Computed values

hexagonal PdTa₄S₈ (space group P6₃/mmc) / r²SCAN / mean net atomic charge of Pd from Bader analysis: 0.45 e / mean net atomic charge of Ta from Bader analysis: 1.76 e / mean net atomic charge of S from Bader analysis: -0.94 e
rhombohedral CaLa₂Ag₉ (space group R3̄m) / r²SCAN / mean net atomic charge of Ca from Bader analysis: 1.45 e / mean net atomic charge of La from Bader analysis: 1.29 e / mean net atomic charge of Ag from Bader analysis: -0.45 e
monoclinic Ba₃Ce₂PaP₆ (space group C2/m) / r2SCAN+rVV10 / mean net atomic charge of Ba from Bader analysis: 1.33 e / mean net atomic charge of Ce from Bader analysis: 1.74 e / mean net atomic charge of Pa from Bader analysis: 2.02 e / mean net atomic charge of P from Bader analysis: -1.58 e
rhombohedral K₃Na₃CaI₈ (space group R3̄m) / r2SCAN+rVV10 / mean net atomic charge of K from Bader analysis: 0.82 e / mean net atomic charge of Na from Bader analysis: 0.87 e / mean net atomic charge of Ca from Bader analysis: 1.53 e / mean net atomic charge of I from Bader analysis: -0.83 e
rhombohedral CuRhS₂ (space group R3̄m) / r²SCAN / mean net atomic charge of Cu from Bader analysis: 0.41 e / mean net atomic charge of Rh from Bader analysis: 0.64 e / mean net atomic charge of S from Bader analysis: -0.53 e
rhombohedral Sc₈GeP₃Te₄ (space group R3̄m) / r²SCAN / mean net atomic charge of Sc from Bader analysis: 1.63 e / mean net atomic charge of Ge from Bader analysis: -1.96 e / mean net atomic charge of P from Bader analysis: -1.95 e / mean net atomic charge of Te from Bader analysis: -1.30 e
monoclinic C₁₄H₁₄AgN₅O₃ (space group P2/c) / r2SCAN+rVV10 / mean net atomic charge of Ag from Bader analysis: 0.63 e / mean net atomic charge of C from Bader analysis: 0.24 e / mean net atomic charge of O from Bader analysis: -0.58 e / mean net atomic charge of N from Bader analysis: -0.68 e / mean net atomic charge of H from Bader analysis: 0.08 e
triclinic C₂₈H₂₆N₄NiS₄ (space group P1̄) / r2SCAN+rVV10 / mean net atomic charge of N from Bader analysis: -1.28 e / mean net atomic charge of H from Bader analysis: 0.06 e / mean net atomic charge of Ni from Bader analysis: 0.55 e / mean net atomic charge of C from Bader analysis: 0.12 e / mean net atomic charge of S from Bader analysis: -0.08 e